Formula, Space group, System, Method, Calculated E_gap [eV]
Ba2In5Ga3, P-4m2, -, TM, 0.00
CaNiSi3, I4mm, "(100) surface, 4.0 Å film", PBEsol, 0.00